DFT results

Formula	Space group	System	Functional	Result
orthorhombic HfZrSe₄	Cmmm, orthorhombic	-	MACE-MPA-0 (machine-learned potential)	volume 26.9 A^3/atom
tetragonal PbSrTi₂O₆	P4mm, tetragonal	-	DFT (PBE)	E_form -2.74 eV atom⁻¹
orthorhombic Sn₂ZrNbO₆	Pmm2, orthorhombic	-	DFT (PBEsol)	D(E) averaged from about 0.2 eV below to about 0.2 eV above EF 0.206 states/eV per atom
tetragonal SrMnO₃	I4/mcm, tetragonal	on the lattice of CaMnO3	DFT (PBEsol)	average nearest-neighbour interatomic distance 1.988 Å; mean bond length between the Sr site and its 8 nearest neighbours 2.569 Å